- S adsorbed on Cu(111), S at its most stable site, 2.0 atoms/nm²: rev-vdW-DF2 vibrational frequency of S in the fixed host (lowest of three modes) 177 cm⁻¹, vibrational frequency of S in the fixed host (middle of three modes) 181 cm⁻¹, vibrational frequency of S in the fixed host (highest of three modes) 310 cm⁻¹